a-InGaZnO4 (low density, 4.75 g/cc), Ga atom (neighbours O at 1.81, 1.86, 1.87 and 1.88 Å; nearest metal Zn at 3.00 Å; 4.55 Å from the defect) at an O vacancy (charge +1; the missing O was bonded to 2 In and 1 Zn; nearest metals In at 2.1 Å, Zn at 2.4 Å, Zn at 2.8 Å, Zn at 3.7 Å and Ga at 4.0 Å) | HSE06 on r2SCAN geometries (remark: a learned potential made the glass; this form is never the stable one in HSE06) | s-channel spin population in the atom's projector augmented-wave sphere: 0.004 electrons | p-orbital spin population in the atom's PAW sphere: 0.006 electrons | d contribution to the atomic spin moment inside the PAW sphere: 0.002 electrons
amorphous In-Ga-Zn oxide (In:Ga:Zn = 1:4:1), Ga atom (neighbours O at 1.86, 1.86, 1.88 and 1.90 Å; nearest metal Ga at 2.90 Å; 3.8 Å from the defect) at an O vacancy (charge +1; the missing O was bonded to 2 Ga and 1 Zn; nearest metals Ga at 1.7 Å, Zn at 1.7 Å, Ga at 2.9 Å, Ga at 3.1 Å and Ga at 3.3 Å) | HSE06 on r2SCAN geometries (remark: a learned potential made the glass; this form is never the stable one in HSE06) | s-channel spin population in the atom's projector augmented-wave sphere: 0.003 electrons | p-orbital spin population in the atom's PAW sphere: 0.001 electrons | d contribution to the atomic spin moment inside the PAW sphere: 0.001 electrons
amorphous In-Ga-Zn oxide (In:Ga:Zn = 2:3:1), H atom (neighbours Ga at 1.65 Å (which has 4 O), In at 2.29 Å (5 O); nearest O at 2.63 and 2.63 Å) at an O vacancy holding one H (charge 0; as H on metal; the missing O was bonded to 2 In and 2 Ga; nearest metals Ga at 2.0 Å, Ga at 2.0 Å, In at 2.5 Å, In at 2.5 Å and In at 3.5 Å) | LAK on r2SCAN geometries (remark: a learned potential made the glass; this form is never the stable one in HSE06) | s-channel spin population in the atom's projector augmented-wave sphere: 0.023 electrons
In-Ga-Zn oxide (amorphous, 1:1:2 metal atomic ratio), In atom (neighbours O at 2.07, 2.08, 2.11 and 2.12 Å; nearest metal Zn at 2.91 Å; 4.34 Å from the defect) at an O vacancy with one H 3.6 Å away (charge 0; as H on metal; the missing O was bonded to 1 In, 1 Ga and 2 Zn; the metals nearest to the vacant site are In at 2.0 Å, In at 2.0 Å, Zn at 2.1 Å, Ga at 2.6 Å and Zn at 3.3 Å) | DFT-r2SCAN (remark: a learned potential made the glass; it may ionize in a larger cell; this form is never the stable one in HSE06) | s-channel spin population in the atom's projector augmented-wave sphere: 0.005 electrons | p-orbital spin population in the atom's PAW sphere: 0.001 electrons | d contribution to the atomic spin moment inside the PAW sphere: 0.000 electrons